At the LDA level, Nb2W3S2Se8 (P3m1) shows a density of states within about 0.4 eV of the Fermi energy of 0.463 states/eV per atom.
At the mBEEF level, VHf3S4Te4 (P3m1) (shear strain of +2.4% between the [11-20] and [0001] directions) (remark: doubtful: the cells may differ in a second way, such as a distortion that only some of them made, so their differences needn't come from the stated change) shows a density of states within about 0.4 eV of the Fermi energy of 0.293 states/eV per atom, a spin polarisation in the vicinity of the Fermi level of 29.11 % and a largest atomic spin magnetic moment of 1.726 μ_B.
At the PBEsol level, zirconium dodecaboride (Fm-3m) (remark: doubtful) shows a density of states within about 0.4 eV of the Fermi energy of 0.100 states/eV per atom.
According to PBEsol, GePb8C3 (P3m1) has a density of states within about 0.4 eV of the Fermi energy of 0.424 states/eV per atom.
At the MVS level, Nb3WFe2 (P4/mmm) (magnetic moments reversed on every other (100) plane) shows a density of states within about 0.4 eV of the Fermi energy of 1.069 states/eV per atom and a largest atomic spin magnetic moment of 2.444 μ_B.
At the PBEsol level, ordered Fe2CoSn0.25Ge0.75 (P-43m) shows a density of states within about 0.4 eV of the Fermi energy of 0.689 states/eV per atom, a spin polarisation in the vicinity of the Fermi level of -7.46 %, a G_VRH of 84.03 GPa, a Hill Young's modulus E_H of 223.0 GPa, an elastic constant C11 of 270.5 GPa and an elastic constant C12 of 186.7 GPa.
According to LDA, IrRhCoCu (P3m1) (parallel spin configuration) has a density of states within about 0.4 eV of the Fermi energy of 1.086 states/eV per atom, a spin polarisation in the vicinity of the Fermi level of 4.40 % and a largest atomic spin magnetic moment of 1.783 μ_B.
At the mBEEF level, Ta2Sn2S7Se (P3m1) shows a density of states within about 0.4 eV of the Fermi energy of 0.298 states/eV per atom.